a-Si3N4 surface bearing 4.3 NH2 groups and 4.3 NH groups per nm², bis(ethylcyclopentadienyl)ruthenium adsorbed on a full inhibitor layer of methanesulfonic acid (bound by MeSO3H + NH2* → CH3SO3* + NH3; 3.4 per nm²), less one molecule per cell,, 1.16 nm² cell, gas at 10 Pa | transition-state theory on optB88-vdW//r²SCAN+rVV10 (remark: not checked against measurements; one patch of a glass that a learned potential made; the slab has a lower form; with estimated vibrations) | log10(equilibrium coverage) of the molecularly adsorbed species at 250 °C, as a fraction of sites and with reactions neglected -4.3
monoclinic ZnGaInO4 (P2/m), defect pair of tin at the indium position and aluminum at the gallium position (Sn(In)–Al(Ga)), Ga and Zn ordered in rows, charge +1, on the In site with 6 O at 2.17 to 2.23 Å | r2SCAN (remark: such values missed their lab check, which had only other elements) | Ga 2p E_B(defective) − E_B(pristine) in the initial-state picture for an atom 3.7 Å from the defect centre 0.25 eV | initial-state In 3d core-level shift (CLS) in binding energy vs. pristine bulk, mean over 2 atoms 3.8 Å from the defect centre 0.43 eV | Ga 2p E_B(defective) − E_B(pristine) in the initial-state picture for an atom 4.1 Å from the defect centre 0.29 eV | initial-state Zn 2p core-level shift (CLS) in binding energy vs. pristine bulk, mean over 2 atoms 4.8 Å from the defect centre 0.29 eV